Formula; Space group; Functional; Result
Sc₂CoNiAl; Imm2; r2SCAN meta-GGA; electronic DOS at the Fermi energy 0.68 per eV per atom
LiTl₃U₃S₈; R-3m; r²SCAN+rVV10; "electron effective mass for density of states calculations 6.6 m₀; NC (300 K) 4.2e+20 cm^-3; energy difference from the first conduction band to the next with the same spin 0.03 eV; mh* 5.4 m₀; m*_DOS,h 6.9 m₀; Nv at 300 K 4.5e+20 cm^-3"